Computed values

Q: What does DD-r2SCANH with spin-orbit coupling give for Ba2Ca3N6Si2 (#2)?
A: The DD-r²SCANH direct–fundamental gap difference Eg,dir − Eg is 0.06 eV.

Q: What does DD-r2SCANH with spin-orbit coupling give for Bi2Cd3F10O (#5)?
A: The DD-r²SCANH direct–fundamental gap difference Eg,dir − Eg is 0.00 eV.

Q: What does DD-r2SCANH with spin-orbit coupling give for MgMoO6Sr2 (#87)?
A: The DD-r²SCANH direct–fundamental gap difference Eg,dir − Eg is 0.02 eV.

Q: What does DD-r2SCANH give for Ca4H8N2 (#8)?
A: The DD-r²SCANH direct–fundamental gap difference Eg,dir − Eg is 1.55 eV.

Q: What does DD-r2SCANH with spin-orbit coupling give for AlKO8W2 (#164)?
A: The DD-r²SCANH direct–fundamental gap difference Eg,dir − Eg is 0.00 eV.

Task: estimate the DD-r2SCANH with spin-orbit coupling result for O4S5ThY2Zn4 (#115).
Answer: DD-r²SCANH direct–fundamental gap difference Eg,dir − Eg 0.00 eV

Q: What does DD-r2SCANH with spin-orbit coupling give for CsWO3F (P-6)?
A: The DD-r²SCANH direct–fundamental gap difference Eg,dir − Eg is 0.56 eV.

Q: What does DD-r2SCANH with spin-orbit coupling give for GeBr2 (Pnma)?
A: The DD-r²SCANH direct–fundamental gap difference Eg,dir − Eg is 0.03 eV.

Task: estimate the DD-r2SCANH with spin-orbit coupling result for Na2HgTe (Fm-3m).
Answer: DD-r²SCANH direct–fundamental gap difference Eg,dir − Eg 0.00 eV

Task: estimate the DD-r2SCANH result for CsDyZnSe3 (Cmcm) (remark: 4f levels left out).
Answer: DD-r²SCANH direct–fundamental gap difference Eg,dir − Eg 0.04 eV

Task: estimate the DD-r2SCANH with spin-orbit coupling result for AlMoO4Zn (#115).
Answer: DD-r²SCANH direct–fundamental gap difference Eg,dir − Eg 0.09 eV

Task: estimate the DD-r2SCANH result for (HCl)(PF5)7 (Amm2).
Answer: DD-r²SCANH direct–fundamental gap difference Eg,dir − Eg 0.00 eV

Task: estimate the DD-r2SCANH with spin-orbit coupling result for Y2O2Te (Amm2).
Answer: DD-r²SCANH direct–fundamental gap difference Eg,dir − Eg 0.79 eV

Task: estimate the DD-r2SCANH with spin-orbit coupling result for As2F6Hg6S2Si (#156).
Answer: DD-r²SCANH direct–fundamental gap difference Eg,dir − Eg 0.00 eV

Task: estimate the DD-r2SCANH result for Mg2SiO4 (Fd-3m).
Answer: DD-r²SCANH direct–fundamental gap difference Eg,dir − Eg 0.03 eV

Q: What does DD-r2SCANH with spin-orbit coupling give for Ag3Al5S9 (#9)?
A: The DD-r²SCANH direct–fundamental gap difference Eg,dir − Eg is 0.02 eV.

Q: What does DD-r2SCANH with spin-orbit coupling give for CuSe2Y (#62)?
A: The DD-r²SCANH direct–fundamental gap difference Eg,dir − Eg is 0.06 eV.

Q: What does DD-r2SCANH with spin-orbit coupling give for F2InO4ScSr2 (#14)?
A: The DD-r²SCANH direct–fundamental gap difference Eg,dir − Eg is 0.10 eV.

Q: What does DD-r2SCANH with spin-orbit coupling give for ordered Hf0.5Ti0.5O2 (#13)?
A: The DD-r²SCANH direct–fundamental gap difference Eg,dir − Eg is 0.04 eV.

Task: estimate the DD-r2SCANH with spin-orbit coupling result for Ba10O26P6 (#2).
Answer: DD-r²SCANH direct–fundamental gap difference Eg,dir − Eg 0.02 eV

Q: What does DD-r2SCANH give for CoSSc (#216)?
A: The DD-r²SCANH direct–fundamental gap difference Eg,dir − Eg is 0.06 eV.

Q: What does DD-r2SCANH give for LiN3Si2 (#36)?
A: The DD-r²SCANH direct–fundamental gap difference Eg,dir − Eg is 0.50 eV.

Q: What does DD-r2SCANH with spin-orbit coupling give for ordered TlGaSe1.5S0.5 (#15)?
A: The DD-r²SCANH direct–fundamental gap difference Eg,dir − Eg is 0.08 eV.

Task: estimate the DD-r2SCANH with spin-orbit coupling result for Ba2H2O4 (#14).
Answer: DD-r²SCANH direct–fundamental gap difference Eg,dir − Eg 0.15 eV